monoclinic AlAs$_{6}$BGaIn$_{3}$ (Cm); HSE06; ΔH$_{f}$ -0.24 eV atom⁻¹
hexagonal AuNTi$_{3}$ (P6$_{3}$/mmc); PBEsol; bulk modulus K 171 GPa
In2AgSn2 (P-3m1); PBEsol; ΔH$_{f}$ 0.06 eV atom⁻¹
trigonal RbSTl (P3m1); LDA; average volume per atom 31.3 Å³/atom
cubic CdF$_{6}$Na$_{2}$ (Fm$\bar{3}$m); r2SCAN; ΔH$_{f}$ -1.90 eV atom⁻¹
trigonal AlPd$_{9}$Sn$_{2}$ (P$\bar{3}$m1); PBEsol; near-Fermi-level density of states (DOS, window half-width ≈ 0.4 eV) 0.614 states/eV per atom; arithmetic mean of the Voigt and Reuss shear moduli 58.58 GPa; modulus of elasticity (Hill average) 158.8 GPa; maximum zone-centre vibrational frequency of the computational cell 223.8 1/cm; energy of mixing ΔE$_{mix}$ (reference states: Pd$_{3}$Sn and Pd$_{3}$Al, both in space group Pm$\bar{3}$m) 10.25 meV per atom; Poisson's ratio (Voigt–Reuss–Hill average) 0.356
cubic At$_{4}$CsFr$_{3}$ (Im$\bar{3}$m); r2SCANh; energy of mixing ΔE$_{mix}$ (reference states: FrAt and CsAt, both in space group Pm$\bar{3}$m) 0.647 meV per atom
tetragonal AsCd$_{2}$I (I$\bar{4}$2d), on the lattice of Cd2AsBr; PET-OMAD-S (machine-learned potential); min. optical phonon freq. at Γ (imag. as negative) 12.51 1/cm
tetragonal CrIrTa$_{2}$ (P4/mmm), -3.6% biaxial strain in the (001) plane; PET-OMAD-S (machine-learned potential); E$_{strained}$ − E$_{unstrained}$ 25.34 meV per atom; ⟨σ$_{∥}$⟩ (tension positive) -6.152 GPa
Ti4Al3 (P6/mmm); LDA; average volume per atom 15.4 Å³/atom
tetragonal CuP$_{2}$Te$_{2}$Tl$_{3}$ (P$\bar{4}$m2); r2SCAN; ΔH$_{f}$ -0.01 eV atom⁻¹
In7PAs6 (R3m), at 6 GPa; HISS+SOC; calculated band-gap energy 1.28 eV
orthorhombic Hf$_{2}$N$_{4}$NbZr (Pmmm); MACE-MPA-0 (machine-learned potential) (remark: without LO-TO splitting); top zone-centre optical mode 496 1/cm
Zn3PdAg (C2/c), at 7.5 GPa; HSE06; calculated band-gap energy 0.00 eV
CaScB4 (P6/mmm); PET-OMat-S (machine-learned potential); ΔH$_{f}$ -0.48 eV atom⁻¹
tetragonal ordered Ga$_{0.4}$Al$_{0.6}$Sb (I$\bar{4}$m2); vdW-DF3-opt1; ΔH$_{f}$ -0.16 eV atom⁻¹
GeSbTe3 (R-3); PET-OMat-S+D3(BJ) (machine-learned potential) (remark: without LO-TO splitting); top zone-centre optical mode 273 1/cm
orthorhombic Co$_{3}$GeIn$_{2}$ (Cmmm); LDA; near-Fermi-level density of states (DOS, window half-width ≈ 0.2 eV) 0.690 states/eV per atom
rhombohedral Br$_{2}$MgSr (R$\bar{3}$m); MACE-MPA-0 (machine-learned potential); average volume per atom 51.5 Å³/atom
rhombohedral F$_{6}$ScTl (R$\bar{3}$), +3.6% uniaxial strain along [0001]; HSE06+BSE; E$_{B}$ of the lowest-lying direct exciton 1.816 eV; excitation energy of the lowest-lying bright excitonic state 4.456 eV; refractive index at 589 nm including excitonic effects 1.695
rhombohedral Cu$_{3}$Pt$_{2}$ (R$\bar{3}$m); LDA; ΔH$_{f}$ -0.11 eV atom⁻¹
orthorhombic AgCuSe$_{6}$Sr$_{2}$Y$_{2}$ (Amm2); PBEsol; static relative permittivity 17.2
monoclinic Cu$_{2}$InO$_{4}$Sc (C2/m); r2SCAN; bulk modulus K 143 GPa
monoclinic AsKLiRb (P2$_{1}$/m); HSE06; bulk modulus K 16 GPa
orthorhombic BiIn$_{2}$LaO$_{6}$ (Imm2); PBEsol; average volume per atom 13.9 Å³/atom
tetragonal AgLaMg$_{5}$ (P4/mmm); HSEsol; average volume per atom 25.2 Å³/atom
monoclinic AsS$_{2}$ (C2/m); HSE06+D3(BJ); calculated band-gap energy 1.61 eV
hexagonal Cd$_{5}$Rb (P6/mmm), on the lattice of RbAu5; HSE06; near-Fermi-level density of states (DOS, window half-width ≈ 0.2 eV) 0.386 states/eV per atom
orthorhombic C$_{2}$SiTa (Pmn2$_{1}$); PBEsol; near-Fermi-level density of states (DOS, window half-width ≈ 0.2 eV) 0.375 states/eV per atom; arithmetic mean of the Voigt and Reuss shear moduli 77.33 GPa; modulus of elasticity (Hill average) 206.7 GPa; Poisson's ratio (Voigt–Reuss–Hill average) 0.337; longitudinal sound speed in the polycrystalline material 6.245 km/s; isotropic aggregate V$_{S}$ 3.100 km/s
In4GaP3As2 (R3m); N12; average volume per atom 25.1 Å³/atom
cubic CoMnNiTl (F$\bar{4}$3m); PBEsol; C12 143.3 GPa; C44 88.88 GPa; maximum site-projected spin moment 3.425 μB; Poisson's ratio (Voigt–Reuss–Hill average) 0.347; longitudinal sound speed in the polycrystalline material 4.504 km/s; isotropic aggregate V$_{S}$ 2.181 km/s
orthorhombic AgPd (Pmmn); PET-OMAD-S (machine-learned potential); bulk modulus K 150 GPa